{"formula": "cleavage of the Cd–S bond by HBr in water for the Cd(OH)(H₂O)₂-SH cluster model of CdS", "case": "3 further explicit waters, etchant at 1 mol/L, its parts already together, a path on which the metal first binds the new group", "xc": "ωB97M-V/SMD//B3LYP-D4", "remark": "this method missed its lab check; the metal has fewer neighbors than in many solids, so may react far more easily than its film; the metal may hold too few waters; ωB97M-V's barriers on metals are below measured ones", "Gibbs energy barrier at 25 °C (largest rise from the reactants or any minimum reached first) [kJ/mol]": 54.3, "log10 of the Eyring rate per bond in s⁻¹ (25 °C, 1 mol/L of preassociated etchant)": 3.3}
{"formula": "aqueous-phase scission of the tin–oxygen bond in Sn(OH)-OSnOH (a molecular model for SnO) by the F⁻ ion", "case": "3 further explicit waters, etchant at 1 mol/L, a path on which the metal first binds the new group", "xc": "ωB97M-V/C-PCM//B3LYP-D4", "remark": "this method missed its lab check; the metal has fewer neighbors than in many solids, so may react far more easily than its film; the metal may hold too few waters; ωB97M-V's barriers on metals are below measured ones; forms with a further bridge, which can be much lower, were left out", "Gibbs energy barrier at 25 °C (largest rise from the reactants or any minimum reached first) [kJ/mol]": 21.8, "log10 of the Eyring rate per bond in s⁻¹ (25 °C, 1 mol/L of etchant)": 9.0}
{"formula": "the aqueous cleavage of the Ti-O bond of TiF3-OSi(OH)3 (a cluster model of a silicate of Ti) by HF2⁻", "case": "3 further explicit waters, etchant at 1 mol/L, a path on which the metal first binds the new group", "xc": "LC-ωPBE-D3(BJ)/SMD//B3LYP-D4", "remark": "this method missed its lab check; the metal has fewer neighbors than in many solids, so may react far more easily than its film; the metal may hold too few waters; ωB97M-V's barriers on metals are below measured ones; forms with a further bridge, which can be much lower, were left out", "Gibbs energy barrier at 25 °C (largest rise from the reactants or any minimum reached first) [kJ/mol]": 34.1, "log10 of the Eyring rate per bond in s⁻¹ (25 °C, 1 mol/L of etchant)": 6.8}
{"formula": "cleavage of the Si–H bond in the Si(SiH₃)(SnH₃)(OH)–H cluster model of SiGeSn by HF₂⁻ in aqueous solution", "case": "3 further explicit waters, etchant at 1 mol/L, associative path", "xc": "ωB97M-V/SMD//B3LYP-D4", "remark": "this method missed its lab check", "Gibbs energy barrier at 25 °C (largest rise from the reactants or any minimum reached first) [kJ/mol]": 55.7, "log10 of the Eyring rate per bond in s⁻¹ (25 °C, 1 mol/L of etchant)": 3.0, "log10 of the second-order Eyring rate constant per bond in L mol⁻¹ s⁻¹ (25 °C, dilute limit)": 3.0}
{"formula": "the aqueous cleavage of the Si-O bond of Si(OH)2-O in the ring Si(OH)2O(SiH2O)3 (a cluster model of SiO2) by water (helped by NH3)", "case": "3 further explicit waters, etchant at 1 mol/L, associative path", "xc": "r2SCAN-D4/SMD//B3LYP-D4", "remark": "this method missed its lab check", "Gibbs energy barrier at 25 °C (largest rise from the reactants or any minimum reached first) [kJ/mol]": 54.2, "log10 of the Eyring rate per bond in s⁻¹ (25 °C, 1 mol/L of etchant)": 3.3}
{"formula": "aqueous-phase reaction of H2O with GeH₂(GeH₃)-GeH₃ (Ge cluster model) that breaks the Ge-Ge bond", "case": "2 further explicit waters, in pure water, direct path with no adduct", "xc": "ωB97M-V/C-PCM//B3LYP-D4", "remark": "this method missed its lab check; ωB97M-V's barriers for Ge and SiGe are far above those from measured etch rates", "Gibbs energy barrier at 25 °C (largest rise from the reactants or any minimum reached first) [kJ/mol]": 194.2, "log10 of the Eyring rate per bond in s⁻¹ (25 °C, in pure water)": -21.2}
{"formula": "aqueous oxidation of the Ge-H bond of GeH2(GeH3)-H (a cluster model of germanium) by H2O2 with F⁻", "case": "3 further explicit waters, etchant at 1 mol/L, its parts already together, one-step oxidation", "xc": "ωB97M-V/SMD//B3LYP-D4", "remark": "this method missed its lab check; B3LYP-D4 and ωB97M-V disagree, so the saddle may be misplaced; probably too high, as this functional overestimates saddles with a long O-O bond; ωB97M-V's barriers for Ge and SiGe are far above those from measured etch rates", "Gibbs energy barrier at 25 °C (largest rise from the reactants or any minimum reached first) [kJ/mol]": 167.6, "log10 of the Eyring rate per bond in s⁻¹ (25 °C, 1 mol/L of preassociated etchant)": -16.6}
{"formula": "wet-etch step in which HF in water breaks the Si–Si bond of the SiH₃-SiH₃ model of silicon", "case": "no further explicit waters, etchant at 1 mol/L, direct path with no adduct", "xc": "r2SCAN-D4/SMD//B3LYP-D4", "remark": "this method missed its lab check", "Gibbs energy barrier at 25 °C (largest rise from the reactants or any minimum reached first) [kJ/mol]": 171.3, "log10 of the Eyring rate per bond in s⁻¹ (25 °C, 1 mol/L of etchant)": -17.2}
{"formula": "Si-Si bond breaking in Si(OH)F-Si by H2O with H₃PO₄ assistance, edge site, ten-atom Si cage with H termination, (100)-face cluster model, aqueous", "case": "3 further explicit waters, etchant at 1 mol/L, associative path", "xc": "LC-ωPBE-D3(BJ)/SMD//B3LYP-D4", "remark": "this method missed its lab check", "Gibbs energy barrier at 25 °C (largest rise from the reactants or any minimum reached first) [kJ/mol]": 102.9, "log10 of the Eyring rate per bond in s⁻¹ (25 °C, 1 mol/L of etchant)": -5.2}
{"formula": "Si etch reaction in which HF(aq) and H₃O⁺(aq) cleave the Si-Si bond of the model cluster Si(SiH₃)₂F-SiH₃", "case": "3 further explicit waters, etchant at 1 mol/L, its parts already together, associative path", "xc": "LC-ωPBE-D3(BJ)/SMD//B3LYP-D4", "remark": "this method missed its lab check", "Gibbs energy barrier at 25 °C (largest rise from the reactants or any minimum reached first) [kJ/mol]": 147.9, "log10 of the Eyring rate per bond in s⁻¹ (25 °C, 1 mol/L of preassociated etchant)": -13.1}
{"formula": "the aqueous oxidation of the Si-H bond of Si(OH)-H on an edge of a ten-atom cage cut from silicon and capped with H, as on a (100) face (a cluster model of silicon) by H2O2 with F⁻", "case": "3 further explicit waters, etchant at 1 mol/L, its parts already together, multistep oxidation", "xc": "r2SCAN-D4/SMD//B3LYP-D4", "remark": "this method missed its lab check", "Gibbs energy barrier at 25 °C (largest rise from the reactants or any minimum reached first) [kJ/mol]": 46.1, "log10 of the Eyring rate per bond in s⁻¹ (25 °C, 1 mol/L of preassociated etchant)": 4.7}
{"formula": "aqueous Si–N hydrolysis (cluster: SiF₃-N(CH₃)SiH₃, model for: SiCN, reagent: H2O, assisting species: H₃PO₄)", "case": "3 further explicit waters, etchant at 1 mol/L, an alternative to the lowest path found, associative path", "xc": "ωB97M-V/C-PCM//B3LYP-D4", "remark": "this method missed its lab check; rough, as a constrained structure stands in for a saddle; ωB97M-V's Si-N barriers are far below those from measured etch rates", "Gibbs energy barrier at 25 °C (largest rise from the reactants or any minimum reached first) [kJ/mol]": 54.4}
{"formula": "acetic acid-aided breaking of the Si-N bond in Si(NHSiH₃)₂(OH)-NHSiH₃, a cluster representing silicon nitride, by water in aqueous solution", "case": "3 further explicit waters, etchant at 1 mol/L, an alternative to the lowest path found, associative path", "xc": "LC-ωPBE-D3(BJ)/SMD//B3LYP-D4", "remark": "this method missed its lab check; ωB97M-V's Si-N barriers are far below those from measured etch rates", "Gibbs energy barrier at 25 °C (largest rise from the reactants or any minimum reached first) [kJ/mol]": 63.2}
{"formula": "cleavage of the Si–Si bond in the Si cluster model Si(OH)₃-SiF₃ by aqueous F⁻", "case": "3 further explicit waters, etchant at 1 mol/L, associative path", "xc": "r2SCAN-D4/SMD//B3LYP-D4", "remark": "this method missed its lab check", "Gibbs energy barrier at 25 °C (largest rise from the reactants or any minimum reached first) [kJ/mol]": 25.5, "log10 of the Eyring rate per bond in s⁻¹ (25 °C, 1 mol/L of etchant)": 8.3}
{"formula": "aqueous-phase Si–N bond breaking by H₃PO₄ in silicon nitride modeled by the Si(NH₂)₃-NH₂ cluster", "case": "4 further explicit waters, etchant at 1 mol/L, a second alternative to the lowest path found, associative path", "xc": "PBE0-D3(BJ)/SMD//B3LYP-D4", "remark": "this method missed its lab check; ωB97M-V's Si-N barriers are far below those from measured etch rates", "Gibbs energy barrier at 25 °C (largest rise from the reactants or any minimum reached first) [kJ/mol]": 52.6}
{"formula": "cleavage of the Si–H bond in the Si(GeH₃)₃–H cluster model of SiGe by NH₂O⁻ in aqueous solution", "case": "3 further explicit waters, etchant at 1 mol/L, associative path", "xc": "ωB97M-V/SMD//B3LYP-D4", "remark": "this method missed its lab check", "Gibbs energy barrier at 25 °C (largest rise from the reactants or any minimum reached first) [kJ/mol]": 75.8, "log10 of the Eyring rate per bond in s⁻¹ (25 °C, 1 mol/L of etchant)": -0.5, "log10 of the second-order Eyring rate constant per bond in L mol⁻¹ s⁻¹ (25 °C, dilute limit)": -0.5}